{"compound": "gas-phase reaction GeH2Cl2 → GeHCl2 + H", "method": "PBE0-D3(BJ)", "bond dissociation enthalpy at 298 K [kJ mol⁻¹]": 322.8, "reaction entropy at 298 K and 1 bar [J/(mol K)]": 125}
{"compound": "amorphous InGaZnO4 with a low mass density of 4.75 g cm⁻³", "system": "interstitial H (charge 0; with a neutral H atom or a hole on O)", "method": "DFT (r2SCAN)", "remark": "not checked against measurements; a learned potential made the glass; such forms are almost never the stable ones; some sites aren't minima in HSE06; most sites ionize in HSE06", "mean overall electron spin resonance rms line width due to In, Ga and H hyperfine structure across 7 sites [mT]": 32.1, "smallest overall electron spin resonance rms line width due to In, Ga and H hyperfine structure among 7 sites [mT]": 14.3, "total In, Ga and H hyperfine broadening of the ESR signal (1σ), highest of 7 sites [mT]": 96.0, "standard deviation (1σ) across 7 sites of the overall rms ESR linewidth from In, Ga and H hyperfine coupling [mT]": 29.3}